Calculated properties

formula	case	theory	remark	result
an interstitial O2 molecule in amorphous InGaZnO4	at a site beside a void where it rests at charge 0 as a triplet O2 molecule, with O bonded to Zn at 2.47 Å, and O bonded to In at 2.52 Å, In at 2.59 Å, Fermi level at the conduction band minimum, against O2 gas	HISS	a learned potential made the glass; not checked against measurements, and a related check on crystals missed; without dispersion; one site in one model	formation energy in charge state 0 1.30 eV; formation energy in charge state -1 -0.06 eV; formation energy in charge state -2 -1.22 eV
Ta(HF)(NH) adsorbed on N-terminated ε-TaN(10-11)	-	optB88-vdW//rev-vdW-DF2	the same calculation in rev-vdW-DF2 missed its lab check; some starts fell apart, so it may be short-lived	formation energy (reference phases: Ta(s), HF(g), NH3(g), H2(g)) -1.37 eV
O at an interstitial site in amorphous In-Zn oxide (In:Zn = 5:1 at. ratio)	at a site where it rests at charge 0 as a peroxide ion, with O bonded to In at 2.19 Å, In at 2.20 Å, In at 2.64 Å, and O bonded to In at 2.13 Å, In at 2.29 Å, Fermi level at the conduction band minimum, against ½O2	HISS	a learned potential made the glass; not checked against measurements, and a related check on crystals missed; one site in one model; includes a lasting rearrangement of the glass	formation energy in charge state 0 0.56 eV
CH2C on the Al-terminated (001) surface of θ-phase CuAl2	-	rev-vdW-DF2	this method missed its lab check	E_form using CH4 gas and H2 gas as references 2.31 eV
interstitial O2 in a-In2O3	at a site beside a void where it rests at charge 0 as a triplet O2 molecule, with O bonded to no metal, and O bonded to no metal, Fermi level at the conduction band minimum, against O2 gas	HISS	a learned potential made the glass; not checked against measurements, and a related check on crystals missed; without dispersion; one site in one model	formation energy in charge state 0 0.88 eV; formation energy in charge state -1 -0.01 eV; formation energy in charge state -2 -0.19 eV
Rh(acac)(CO) adsorbed on Rh(211)	acac: acetylacetonate	rev-vdW-DF2	this method missed its lab check	formation energy (reference phases: Rh(s), CH4(g), H2O(g), H2(g)) 4.77 eV
Al(N(CH3)2)2 adsorbed on Al/Rh-terminated RhAl(110)	-	RPBE//rev-vdW-DF2	the same calculation in rev-vdW-DF2 missed its lab check	formation energy (reference phases: Al(s), CH4(g), NH3(g), H2(g)) 3.12 eV
atomic H adsorbed on Ru(0001) precovered with 1.3 chd per nm²	1.59 nm² cell, chd: 1,3-cyclohexadiene	r2SCAN+rVV10//rev-vdW-DF2	the same calculation in rev-vdW-DF2 missed its lab check on clean surfaces; the search may have missed a lower arrangement of the layer	reaction energy of formation from gaseous H2 -0.70 eV
SiN(CH3)2/PtSi(011), Si-terminated, axes b < a < c	-	optB88-vdW//rev-vdW-DF2	the same calculation in rev-vdW-DF2 missed its lab check	E_f (vs. CH4(g), NH3(g), SiH4(g), H2(g)) 0.60 eV
interstitial Cl in amorphous In-Zn oxide (In:Zn = 1:5)	at a site where it rests at charge -1 as a chloride ion, with Cl bonded to Zn at 2.55 Å, In at 2.55 Å, Zn at 2.77 Å, Zn at 2.81 Å, Fermi level at the conduction band minimum, against ½Cl2	HSE06 hybrid DFT	a learned potential made the glass; not checked against measurements; one site in one model; includes a lasting rearrangement of the glass	formation energy in charge state -1 -0.86 eV
BO on the Al-terminated (110) surface of Al3Ti	-	RPBE//rev-vdW-DF2	the same calculation in rev-vdW-DF2 missed its lab check	formation energy relative to BH3(g), H2O(g) and H2(g) -1.43 eV
CH2C(CH2)NCHC on δ-Ni2Si(100), Ni-terminated, in the b < a < c axis setting	-	r2SCAN+rVV10//rev-vdW-DF2	the same calculation in rev-vdW-DF2 missed its lab check; the surface itself rearranges	formation energy relative to CH4(g), NH3(g) and H2(g) 6.76 eV
CHCCHCHC adsorbed on Mo/Si-terminated tetragonal MoSi2(110)	-	RPBE//rev-vdW-DF2	the same calculation in rev-vdW-DF2 missed its lab check	E_form using CH4 gas and H2 gas as references 6.83 eV
H_i near the a-HfO2/a-InGaZn4O7 interface	0.5 Å into the amorphous InGaZn4O7 from interface 2, bonded to 1 O at charge +1, bonded to 2 Zn at charge -1, Fermi level at the VBM of amorphous InGaZn4O7, against H2 molecules	r2SCAN meta-GGA	one site in one model; not checked against measurements	defect formation energy in charge state +1 -2.51 eV
Ga vacancy near the interface of Al2O3 on GaN(0001)	6.1 Å into the GaN from interface 1, the Ga face, (0001), of GaN against Al2O3, at a site bonded to 4 N, Fermi level at the VBM of GaN, against α-Ga	HISS	one site in one model; a hybrid's energy for a metal is a doubtful reference; not checked against measurements	defect formation energy in charge state 0 8.18 eV; defect formation energy in charge state -1 9.85 eV; defect formation energy in charge state -2 12.13 eV; defect formation energy in charge state -3 14.82 eV
O_i in a-In-Ga-Zn-O (In:Ga:Zn = 10:1:1)	at a site where it rests at charge 0 as a peroxide ion, with O bonded to In at 2.18 Å, In at 2.26 Å, and O bonded to In at 2.16 Å, In at 2.22 Å, Fermi level at the conduction band minimum, against ½O2	DD-PBE0	a learned potential made the glass; not checked against measurements, and a related check on crystals missed; one site in one model	formation energy in charge state 0 1.09 eV; formation energy in charge state -2 -0.51 eV